Within PET-MAD-S 1.6 (machine-learned potential), In8PoS7Se4 (space group P1) (middle pair) is found to have a defect–defect interaction energy (negative if attractive) of -0.003 eV.
Ca10PbSb5 (space group C2/m, #12) (close pair) was studied in PET-OMat-S (machine-learned potential), where its defect–defect interaction energy (negative if attractive) equals 0.002 eV.
Within DFT (PBEsol), Cs7KCd4Pb4 (space group P1) (far pair) is found to have a defect–defect interaction energy (negative if attractive) of -0.006 eV.
Ba6Ni2SiO7 (space group P1, #1) (middle pair) was studied in hybrid DFT (HSE06) (remark: doubtful: the reference from which the result counts may be unsound), where its defect–defect interaction energy (negative if attractive) equals -2.684 eV.
HfMo11Ge4 (space group C2) (middle pair) was studied in HSE12 (remark: doubtful: it includes the strain energy of another functional's geometry), where its defect–defect interaction energy (negative if attractive) equals 0.179 eV.
In4Ga4SiP5Sb2 (space group P3m1, #156) (far pair) was studied in DFT (r2SCAN) (remark: doubtful), where its defect–defect interaction energy (negative if attractive) equals -0.446 eV.
SrNi10Au2B6 (space group P1, #1) (close pair) was studied in hybrid DFT (HSE06) (remark: doubtful: it includes the strain energy of another functional's geometry), where its defect–defect interaction energy (negative if attractive) equals -0.208 eV.
Within hybrid DFT (HSE06), Mg4Pd9AuP4 (space group Cm) (close pair) (remark: doubtful: it includes the strain energy of another functional's geometry) is found to have a defect–defect interaction energy (negative if attractive) of 0.764 eV.